DFT results

Task: estimate the r2SCAN on HSE06 geometries result for As on C's site next to a vacancy of C in C [Fd-3m] (charge +1, spin 1, about D3d symmetry, nucleus: C with 4 C at 1.54 to 1.56 Å, 1.54 Å from the atom with the most spin, mean of 6 alike).
Answer: Voronoi spin population of the atom 0.001 electrons

Task: estimate the hybrid DFT (HSE06) result for O vacancy near the amorphous SiO2/amorphous InGaZnO4 interface (model 2) (3.4 Å into the amorphous InGaZnO4 from interface 2, total charge 0, reaction: the O vacancy + H2 → 2 H on its cations) (remark: one path at one site in one model; not checked against measurements).
Answer: energy of the reaction-path starting point relative to the neutral site and H2 at infinite separation 0.65 eV, relative energy of the transition state (zero: separated neutral site and H2 gas molecule) 1.21 eV and E_FS − E(site⁰) − E(H2, gas) 0.40 eV

Q: What does a collision-limit estimate on ωB97M(2)//PBE0-D3(BJ) give for the gas-phase reaction NH2I → NH2 + I (remark: not checked against measurements)?
A: The log10 of the upper limit to the high-pressure-limit rate constant (s⁻¹) at 200 °C is -4.1, the log10 of the upper limit to the high-pressure-limit rate constant (s⁻¹) at 300 °C is -0.6 and the log10 of the upper limit to the high-pressure-limit rate constant (s⁻¹) at 400 °C is 1.9.

Task: estimate the r2SCAN + T-matrix and Boltzmann transport result for P on the O site in α-gallium oxide [R-3c] (charge state -1, free-carrier scattering neglected, defect concentration 1 × 10²⁰ cm⁻³, directionally averaged) (remark: this method missed its lab check on dopants that give free carriers).
Answer: phonon thermal conductivity at room temperature with the defect's mass mismatch but unchanged force constants 16.3 W m⁻¹ K⁻¹

Task: estimate the LC-ωPBE-D3(BJ)/SMD//B3LYP-D4 with no outer waters and a literature proton hydration energy result for [Au(OH)2(H2O)2]⁺(aq) = [Au(OH)3(H2O)](aq) + H⁺(aq) (remark: the same calculation in ωB97M-V/SMD missed its lab check; the method's mean absolute error on like measurements is 4.1 log units).
Answer: acid dissociation exponent at 25 °C -1.1

Task: estimate the scalar-relativistic r2SCAN result for the Ti + As system (two neutral atoms in free space) (positive sign corresponds to δ+ on As, lowest electronic state obtained).
Answer: dipole at 2 Å internuclear separation -4.90 D

Q: What does DFT (r2SCAN) give for B substituting for Si at the coincidence interface of C54 TiSi2(001) with Si-terminated 3C-SiC(111) (one solute atom per 0.59 nm², matched at 3:7 surface cells, rotated by 10.7°, SiC strained by 1.6% and 1%, with a the shortest axis and c the longest) (remark: this method missed its lab check; an idealized interface, with no sites tried inside the SiC; includes a transfer of charge that parted faces wouldn't have)?
A: The Rice-Wang strengthening energy per solute atom (positive = strengthening, negative = embrittling), solute remaining on the SiC surface is -0.46 eV and the ΔW_sep (solute on the SiC fracture surface) is -0.12 J/m².

Q: What does PBEsol on HSE06 geometries give for the vacancy-C pair (Vac_O–C_O) in monoclinic zirconia [P2_1/c] (charge -1, spin 1/2, on the O site with 4 Zr at a mean 2.21 Å and the O site with 3 Zr at a mean 2.09 Å, about C1 symmetry, nucleus: Zr with 5 O at 2.07 to 2.32 Å and 1 C at 2.10 Å, 3.47 Å from the atom with the most spin) (remark: hardly checked against measurements for such a metal; much of the isotropic part may be the PAW potential's error; the isotropic part is numerically unsure by about 3 MHz; the orbital term is left out, and may be large; the isotropic part lacks core polarization)?
A: The isotropic ⁹¹Zr HFCC is -8.45 MHz.

Task: estimate the PW6B95-D3(BJ)//ωB97X-D3(BJ) result for the gas-phase reaction CH3C(O)OH + Si(NH2)4 → NH3 + Si(NH2)3(OC(O)(CH3)) (second reactant: a molecular model of an amino group; surface modeled: silicon nitride) (remark: not checked against measurements).
Answer: ΔH_r(T = 298 K) -46.3 kJ/mol

Task: estimate the r2SCAN+rVV10 result for an isolated slab with 8 metal-atom layers built from bulk ferroelectric Pca21 HfO2 in the (010) orientation (polar axis: c, adsorbates: none) (remark: not checked against measurements).
Answer: tensile (+) or compressive (−) surface stress along the cell's 5.04 Å axis -2.20 N/m, tension-positive surface stress at right angles to the cell's 5.04 Å side 1.18 N/m and shear surface stress along the 5.04 Å cell edge (absolute value) 0.01 N/m

Q: What does DFT (r2SCAN) give for an extra Ru atom in amorphous SiO2 with one OH group to six Si (mean over cells' lowest sites) (remark: not checked against measurements; the glass is a bond-switching model; inside a band)?
A: The (+3/+2) charge transition level above the VBM is -0.44 eV.

Task: estimate the DD-RSH-CAM result for Cu on the Ge site in triclinic ordered GeSe0.75S0.25 [P-1] (ordered alloy, host site 2i (neighbors: 1 × S, 2 × Se, ⟨d⟩ = 2.53 Å)).
Answer: nearest-neighbour Cu–S distance, charge state -1 2.27 Å and displacement of Cu from the lattice site in charge state -1 0.84 Å